Simulation summary

We ran PBEsol on TiSiO₄ in I-4, No. 82 and found that its bulk modulus is 106 GPa.